At the rev-vdW-DF2 level, Ge$_{2}$O$_{3}$H$_{2}$ in R$\bar{3}$ shows a strong optical absorption onset E$_{onset}$ at 10 μm⁻¹ of 4.864 eV, a R(589 nm) of 8.452 %, a refractive index at a wavelength of 589 nm of 1.820, an optical extinction coefficient at a wavelength of 589 nm of 0.000, a refractive index at a wavelength of 193 nm of 1.953 and an optical extinction coefficient at a wavelength of 193 nm of 0.867.

According to r2SCAN+rVV10, Mn$_{3}$MoO$_{6}$ in R$\bar{3}$ has a strong optical absorption onset E$_{onset}$ at 10 μm⁻¹ of 0.588 eV, a R(589 nm) of 10.36 %, a refractive index at a wavelength of 589 nm of 1.652, an optical extinction coefficient at a wavelength of 589 nm of 0.582, a refractive index at a wavelength of 193 nm of 2.135 and an optical extinction coefficient at a wavelength of 193 nm of 1.153.

According to M11, Ag2CdSnTe4 in I-42m has a strong optical absorption onset E$_{onset}$ at 10 μm⁻¹ of 4.615 eV, a R(589 nm) of 16.42 %, a refractive index at a wavelength of 589 nm of 2.363, an optical extinction coefficient at a wavelength of 589 nm of 0.000, a refractive index at a wavelength of 193 nm of 2.515 and an optical extinction coefficient at a wavelength of 193 nm of 0.861.

According to DD-r2SCANH, LiBSe2 in I-42d (-1.5% uniaxial strain along [001], other dimensions held) has a strong optical absorption onset E$_{onset}$ at 10 μm⁻¹ of 5.050 eV, a R(589 nm) of 17.57 %, a refractive index at a wavelength of 589 nm of 2.443, an optical extinction coefficient at a wavelength of 589 nm of 0.000, a refractive index at a wavelength of 193 nm of 3.123 and an optical extinction coefficient at a wavelength of 193 nm of 1.630.

At the DFT-r2SCAN level, Y$_{2}$TaNbO$_{8}$ in P2 (same cell size and shape as In$_{2}$TaNbO$_{8}$) shows a strong optical absorption onset E$_{onset}$ at 10 μm⁻¹ of 4.746 eV, a R(589 nm) of 14.14 %, a refractive index at a wavelength of 589 nm of 2.206, an optical extinction coefficient at a wavelength of 589 nm of 0.000, a refractive index at a wavelength of 193 nm of 2.551 and an optical extinction coefficient at a wavelength of 193 nm of 1.094.

According to DFT-PBEsol, SiC$_{2}$N$_{4}$ in Pn$\bar{3}$m has a strong optical absorption onset E$_{onset}$ at 10 μm⁻¹ of 4.326 eV, a R(589 nm) of 8.052 %, a refractive index at a wavelength of 589 nm of 1.792, an optical extinction coefficient at a wavelength of 589 nm of 0.000, a refractive index at a wavelength of 193 nm of 1.153 and an optical extinction coefficient at a wavelength of 193 nm of 1.180.

At the DFT-HSE06 level, Ge$_{4}$SO$_{7}$ in R3 shows a strong optical absorption onset E$_{onset}$ at 10 μm⁻¹ of 3.147 eV, a R(589 nm) of 19.22 %, a refractive index at a wavelength of 589 nm of 2.538, an optical extinction coefficient at a wavelength of 589 nm of 0.224, a refractive index at a wavelength of 193 nm of 2.253 and an optical extinction coefficient at a wavelength of 193 nm of 0.990.

At the DFT (LDA) level, RaPtCl$_{6}$ in R$\bar{3}$m ((0001) plane strained biaxially by +1.5%) shows a strong optical absorption onset E$_{onset}$ at 10 μm⁻¹ of 2.393 eV, a R(589 nm) of 20.68 %, a refractive index at a wavelength of 589 nm of 2.660, an optical extinction coefficient at a wavelength of 589 nm of 0.132, a refractive index at a wavelength of 193 nm of 1.929 and an optical extinction coefficient at a wavelength of 193 nm of 0.512.